{"formula": "Pt4Cu3", "sg": "R3, rhombohedral", "xc": "EAM (force field)", "V/N [Å³ per atom]": 13.1}
{"formula": "MgHfPtPd", "sg": "F-43m, cubic", "xc": "r2SCAN", "lattice constant a [Å]": 6.472, "density [g/cc]": 12.36, "mean distance to the closest neighbouring atom [Å]": 2.802}
{"formula": "Ca2AgSi", "sg": "Fm-3m, cubic", "xc": "MS-PBEl", "enthalpy of formation [eV per atom]": -0.30}
{"formula": "VAuGa", "sg": "P-62m, hexagonal", "xc": "PBEsol+DMFT", "remark": "not the ground state", "calculated bandgap [eV]": 0.00}